Simulation summary

When Zn5TeS4 (R3m) (start: HSE06) is calculated with G0W0 from HSE06 (with r2SCAN's spin-orbit coupling added), the lowest direct QP gap from one-shot GW on HSE06 with spin-orbit interaction included is 1.45 eV and the minimum direct gap minus fundamental gap (G0W0 on HSE06, with spin-orbit coupling) is 0.00 eV.

When cubic HfO<sub>2</sub> (start: HSE06) is calculated with G0W0 from HSE06 (with r2SCAN's spin-orbit coupling added), the lowest direct QP gap from one-shot GW on HSE06 with spin-orbit interaction included is 6.24 eV and the minimum direct gap minus fundamental gap (G0W0 on HSE06, with spin-orbit coupling) is 0.00 eV.

When barium tin oxide (Ba<sub>4</sub>Sn<sub>3</sub>O<sub>10</sub>) (Cmce, orthorhombic) (start: HSE06) is calculated with G0W0 from HSE06 (with r2SCAN's spin-orbit coupling added), the lowest direct QP gap from one-shot GW on HSE06 with spin-orbit interaction included is 5.69 eV and the minimum direct gap minus fundamental gap (G0W0 on HSE06, with spin-orbit coupling) is 0.06 eV.